Simulation summary

compound & space group & case & theory & remark & result \\
\hline
Sr2NiMoO6 & I4/m & at 300 K & r2SCAN+U & - & intragrain lattice thermal conductivity along a for a grain size of 100 nm 2.2 W/(m·K); phonon thermal conductivity in the b direction inside one 100 nm grain 2.2 W/(m·K); lattice thermal conductivity along the c axis within a single 100 nm grain 2.7 W/(m·K) \\
monoclinic Ga₂InSb₃ & No. 9 & - & r2SCAN+rVV10 and r2SCAN & signs depend on the cell's orientation & piezo coefficient d31 -1.5 pC/N; piezo coefficient d32 -1.6 pC/N; piezo coefficient d33 3.2 pC/N; piezo coefficient d35 0.1 pC/N \\
rhombohedral Sr₆P₃N & No. 148 & - & r2SCAN+rVV10 & - & phonon cut-off frequency ν_max 368 cm-1; highest zone-center longitudinal optical phonon frequency 368 cm-1; arithmetic mean of the phonon frequencies 162 cm-1; Debye temperature from the mean phonon frequency 310 K; largest gap in the phonon spectrum 22 cm-1; zero-point vibrational energy (ZPVE) 30.1 meV/atom \\
orthorhombic CuLaBaSeS₂ & No. 63 & - & r2SCAN+rVV10 and r2SCAN & - & averaged LO-phonon energy ELO 27 meV \\
Gd4Al4O11 & Pm & - & r2SCAN and PBEsol & - & strongest infrared line wavenumber 406 cm-1; highest infrared intensity among the vibrational modes 2277 km/mol; ΣI_IR 18065 km/mol; highest LO frequency of the IR-active modes 742 cm-1 \\
monoclinic Sn₃Cs₂Sb₂S₁₀ & No. 14 & at T = 300 K & r2SCAN+rVV10 & - & median mean free path of heat-carrying phonons 21 nm; median vg (heat carriers) 1.5 km s⁻¹; median relaxation time of heat-carrying phonons 12 ps \\
cubic Si₆₄Se & No. 215 & - & r2SCAN & - & shortest Si–Si distance 2.35 Å; first-neighbor distance r(Si–Se) 2.48 Å \\
trigonal Al₂YGe₂ & No. 164 & - & r2SCAN & - & λ 0.32; share of the total EPC constant due to the three lowest-frequency phonon branches 39 %; Tc 0.00 K; superconducting Tc from anisotropic theory 0.00 K; electronic specific heat coefficient γ including electron-phonon enhancement 4.5 mJ/(K² mol of formula units); density of states at the Fermi level for both spins 0.29 per eV per atom \\
trigonal CoGeTeO₆ & No. 163 & at T = 600 K & r2SCAN+U & - & phonon thermal conductivity along the a axis 6.7 W/(m·K); b-axis lattice thermal conductivity 6.7 W/(m·K); lattice thermal conductivity along the c axis 4.5 W/(m·K) \\
orthorhombic aluminium oxychloride & No. 59 & holes in the valence band & r2SCAN+SOC & - & S at carrier concentration 1e+18 cm⁻³ and T = 900 K 824 μV K⁻¹; S at carrier concentration 1e+19 cm⁻³ and T = 900 K 626 μV K⁻¹; S at carrier concentration 1e+20 cm⁻³ and T = 900 K 429 μV K⁻¹; S at carrier concentration 1e+21 cm⁻³ and T = 900 K 239 μV K⁻¹ \\
trigonal PtCaTeO₆ & No. 149 & at T = 300 K & r2SCAN & - & median group velocity of heat-carrying phonons along the direction of highest thermal conductivity 2.4 km s⁻¹; median lifetime of the phonons responsible for heat conduction along the easiest heat-flow direction 16 ps \\
tetragonal Al₅AgTe₈ & No. 111 & mobile electrons & HSE06+SOC & - & S at carrier concentration 1e+18 cm⁻³ and T = 600 K -612 μV K⁻¹; S at carrier concentration 1e+19 cm⁻³ and T = 600 K -415 μV K⁻¹; S at carrier concentration 1e+20 cm⁻³ and T = 600 K -230 μV K⁻¹; S at carrier concentration 1e+21 cm⁻³ and T = 600 K -90 μV K⁻¹ \\